[LDA+U] Ba2MnCoO6 in P-3m1, trigonal: magnetic moment = 0.4 μB/atom
[PBEsol] Fe2Cu4PtNi in Amm2: magnetic moment = 0.8 μB/atom
[LDA] Fe, (0001) thin film, about 10 Å thick, with Co for the outermost Fe (remark: doubtful): magnetic moment = 0.7 μB/atom
[PBE] PtNi3 in C2/m, (100) surface, 12.7 Å film: magnetic moment = 0.6 μB/atom
[LDA] Pt2Ni(0001) surface in P-3m1, trigonal, 12.9 Å film: magnetic moment = 0.5 μB/atom
[PBEsol] Co3NiSi2 in Pm, monoclinic: magnetic moment = 0.1 μB/atom
[LDA (VWN)] Fe6Co4NiPd in I4/mmm, tetragonal: magnetic moment = 2.0 μB/atom
[PW91] Ti2CrN3(010) surface in Immm, orthorhombic, 8.4 Å film: magnetic moment = 0.4 μB/atom
[PBE] VTa2NbO8 in Cmm2, orthorhombic: magnetic moment = 0.3 μB/atom
[AM05] RuCo2 in P-3m1, trigonal: magnetic moment = 1.0 μB/atom
[r²SCAN] CoRu, (001) thin film, about 12 Å thick, with Al for the outermost Ru: magnetic moment = 0.8 μB/atom
[PBE] L10 FePd(110) surface, 3.8 Å film: magnetic moment = 1.7 μB/atom